Simulation summary

monoclinic Sn₂BiSbTe₅ (Cm, No. 8); DFT-r2SCAN; a-axis lattice constant: 14.10 Å; b lattice parameter: 6.296 Å; unit-cell parameter c: 9.980 Å; density: 6.378 g/cc; ⟨d_NN⟩: 2.968 Å; conventional unit cell angle β: 134.9 °
monoclinic Zr₂Ta₃Ge₄ (P2₁/c, No. 14), Nb incorporated on the Ta sublattice (NbTa) (14-fold site), substitution level 1/12; DFT-r2SCAN; a-axis lattice constant: 6.980 Å; b lattice parameter: 6.968 Å; unit-cell parameter c: 6.855 Å; ⟨d⟩ from the doped site to its 14 NNs: 2.983 Å; per-atom volume change ΔV/V_0: 0.099 %
triclinic Ba₄Hg₂AsP₃ (P1, No. 1); DFT-PBEsol; a-axis lattice constant: 8.774 Å; b lattice parameter: 8.960 Å; unit-cell parameter c: 9.113 Å; density: 6.157 g/cc; ⟨d_NN⟩: 2.875 Å; average bond length from Hg to its 4 closest atoms: 2.770 Å
orthorhombic CaPtGe (Imm2, No. 44), Ni incorporated on the Pt sublattice (NiPt), substitution level 1/8; DFT-r2SCAN; a-axis lattice constant: 4.316 Å; b lattice parameter: 7.302 Å; unit-cell parameter c: 7.450 Å; ⟨d⟩ from the doped site to its 3 NNs: 2.439 Å; per-atom volume change ΔV/V_0: -1.031 %
WMo4S4Se6, Sb substituting for Se (site 1 of 6) in a sheet, 1 in 12; DFT-PBEsol; a-axis lattice constant: 3.222 Å; b lattice parameter: 27.77 Å; thickness excluding van der Waals radii: 3.867 Å; ⟨d⟩ from the doped site to its 3 NNs: 2.774 Å; ΔA_atom/A_atom: -0.044 %
Mo₃S₂Se₄, 2D slab; DFT-HSE06; a-axis lattice constant: 3.237 Å; b lattice parameter: 16.81 Å; thickness excluding van der Waals radii: 3.370 Å
Pt2NiCuAl6 (P3m1), Ge substituting for Al (next to 3 Cu and 3 Pt), 1 in 24; DFT-r2SCAN; a-axis lattice constant: 4.157 Å; unit-cell parameter c: 10.10 Å; ⟨d⟩ from the doped site to its 6 NNs: 2.535 Å; per-atom volume change ΔV/V_0: 0.165 %
CaCdI4 (C2/m), Se substituting for I (next to 1 Ca and 2 Cd), 1 in 24; r²SCAN+D3(BJ); a-axis lattice constant: 15.83 Å; b lattice parameter: 4.356 Å; unit-cell parameter c: 7.573 Å; ⟨d⟩ from the doped site to its 3 NNs: 2.795 Å; per-atom volume change ΔV/V_0: -0.260 %
tetragonal CrMnRh₆ (P4/mmm, No. 123), Cu incorporated on the Mn sublattice (CuMn), substitution level 1/4; DFT-PBEsol; a-axis lattice constant: 5.290 Å; unit-cell parameter c: 3.734 Å; ⟨d⟩ from the doped site to its 12 NNs: 2.665 Å; per-atom volume change ΔV/V_0: -0.188 %
tetragonal FeZn₂ (I4₁/amd, No. 141); DFT-PBEsol; a-axis lattice constant: 3.703 Å; unit-cell parameter c: 21.80 Å; density: 8.294 g/cc; ⟨d_NN⟩: 2.565 Å; minimum interatomic distance: 2.545 Å
HfNi2B2 (I4/mmm); DFT-r2SCAN; a-axis lattice constant: 3.406 Å; unit-cell parameter c: 8.701 Å; density: 10.45 g/cc; ⟨d_NN⟩: 2.073 Å; minimum interatomic distance: 1.762 Å
rhombohedral sodium metathioborate (NaBS₂) (R3̄c, No. 167), As incorporated on the S sublattice (AsS) (2-fold site), substitution level 1/24; DFT-HSE06; a-axis lattice constant: 15.26 Å; unit-cell parameter c: 7.559 Å; ⟨d⟩ from the doped site to its 2 NNs: 2.006 Å; per-atom volume change ΔV/V_0: 0.843 %
Fe5Pt4Ni (Pmmm); DFT-PBEsol; a-axis lattice constant: 2.663 Å; b lattice parameter: 3.676 Å; unit-cell parameter c: 13.22 Å; density: 14.35 g/cc; ⟨d_NN⟩: 2.564 Å; average bond length from Pt to its 12 closest atoms: 2.650 Å
rhombohedral TiMoC₂ (R3m, No. 160), Si incorporated on the C sublattice (SiC) (site 2 of 2), doped with 12.5% silicon; DFT-r2SCAN; a-axis lattice constant: 3.085 Å; unit-cell parameter c: 15.99 Å; ⟨d⟩ from the doped site to its 6 NNs: 2.312 Å; per-atom volume change ΔV/V_0: 7.059 %
rhombohedral Ga₅Al₂N₇ (R3m, No. 160); DFT-HSE06; a-axis lattice constant: 3.154 Å; unit-cell parameter c: 54.08 Å
trigonal Zr₄TiNbN₆ (P3m1, No. 156); DFT-r2SCAN; a-axis lattice constant: 3.183 Å; unit-cell parameter c: 15.59 Å
orthorhombic YScN₂ (Pmm2, No. 25), Si incorporated on the N sublattice (SiN) (site 6 of 8), substitution level 1/16; DFT-r2SCAN; a-axis lattice constant: 4.768 Å; b lattice parameter: 4.785 Å; unit-cell parameter c: 9.586 Å; ⟨d⟩ from the doped site to its 6 NNs: 2.532 Å; per-atom volume change ΔV/V_0: 4.127 %
rock-salt stannous telluride; DFT-r2SCAN; a-axis lattice constant: 6.369 Å; density: 6.333 g/cc; ⟨d_NN⟩: 3.184 Å; average bond length from Te to its 6 closest atoms: 3.184 Å; vs measured: a = 6.32 Å (rock salt), density 6.45 g/cm³ (298 K)
monoclinic TiVCl₆ (C2/m, No. 12); r²SCAN+rVV10; a-axis lattice constant: 6.119 Å; b lattice parameter: 10.60 Å; unit-cell parameter c: 5.880 Å
CdSe (Fm-3m), Re substituting for Cd, 1 in 16; DFT-r2SCAN; a-axis lattice constant: 5.678 Å; ⟨d⟩ from the doped site to its 6 NNs: 2.587 Å; per-atom volume change ΔV/V_0: -0.416 %
trigonal cuprous hexafluoroantimonate (CuSbF₆) (P3̄1c, No. 163), Zn incorporated on the Cu sublattice (ZnCu), substitution level 1/6; DFT-r2SCAN; a-axis lattice constant: 5.153 Å; unit-cell parameter c: 9.710 Å; ⟨d⟩ from the doped site to its 6 NNs: 2.043 Å; per-atom volume change ΔV/V_0: -0.589 %
Ge2Si (P-3m1); DFT-HSE06; a-axis lattice constant: 3.958 Å; unit-cell parameter c: 9.693 Å; density: 4.377 g/cc; ⟨d_NN⟩: 2.415 Å; minimum interatomic distance excluding H atoms: 2.401 Å
Ti2Co5Ag3 (P3m1); DFT-PBEsol; a-axis lattice constant: 2.652 Å; unit-cell parameter c: 22.13 Å
ScRh2CoC (P4/mmm), Ir substituting for Rh, 1 in 12; DFT-r2SCAN; a-axis lattice constant: 4.094 Å; unit-cell parameter c: 3.760 Å; ⟨d⟩ from the doped site to its 2 NNs: 2.051 Å; per-atom volume change ΔV/V_0: 0.180 %
monoclinic lutetium orthoniobate (LuNbO₄) (C2/m, No. 12); DFT-HSE06; a-axis lattice constant: 13.29 Å; b lattice parameter: 3.946 Å; unit-cell parameter c: 7.044 Å; density: 6.222 g/cc; ⟨d_NN⟩: 1.953 Å; conventional unit cell angle β: 106.5 °
tetragonal Nb₃Te₂ (I4/mmm, No. 139), P incorporated on the Te sublattice (PTe), substitution level 1/10; r²SCAN+D3(BJ); a-axis lattice constant: 3.476 Å; unit-cell parameter c: 18.05 Å; ⟨d⟩ from the doped site to its 5 NNs: 2.576 Å; per-atom volume change ΔV/V_0: -1.854 %
tetragonal Sn₃Te (P4/mmm, No. 123), Sb incorporated on the Sn sublattice (SbSn) (next to 4 Sn and 2 Te), substitution level 1/24; DFT-r2SCAN; a-axis lattice constant: 4.394 Å; unit-cell parameter c: 6.225 Å; ⟨d⟩ from the doped site to its 6 NNs: 3.106 Å; per-atom volume change ΔV/V_0: 0.157 %
Fe6NiPt (P4/mmm); DFT-r2SCAN; a-axis lattice constant: 4.038 Å; unit-cell parameter c: 6.032 Å; density: 9.943 g/cc; ⟨d_NN⟩: 2.501 Å; average bond length from Ni to its 8 closest atoms: 2.482 Å
monoclinic Bi₄S₃Te₃ (Cm, No. 8); rev-vdW-DF2; a-axis lattice constant: 7.303 Å; b lattice parameter: 4.216 Å; unit-cell parameter c: 19.72 Å; density: 7.248 g/cc; ⟨d_NN⟩: 2.969 Å; average bond length from S to its 3 closest atoms: 2.926 Å
BeAg2GeS4 (I-4), In substituting for Ge, 1 in 4; DFT-r2SCAN; a-axis lattice constant: 5.674 Å; unit-cell parameter c: 9.982 Å; ⟨d⟩ from the doped site to its 4 NNs: 2.450 Å; per-atom volume change ΔV/V_0: 1.651 %
hexagonal Sc₃Zn₄Si₂ (P6̄2m, No. 189); DFT-r2SCAN; a-axis lattice constant: 6.461 Å; unit-cell parameter c: 4.087 Å; density: 5.087 g/cc; ⟨d_NN⟩: 2.605 Å; average bond length from Si to its 9 closest atoms: 2.700 Å
rhombohedral La₃Pt₈Ni (R3̄m, No. 166), Y incorporated on the La sublattice (YLa) (20-fold site), substitution level 1/12; DFT-r2SCAN; a-axis lattice constant: 5.448 Å; unit-cell parameter c: 26.34 Å; ⟨d⟩ from the doped site to its 20 NNs: 3.422 Å; per-atom volume change ΔV/V_0: -0.370 %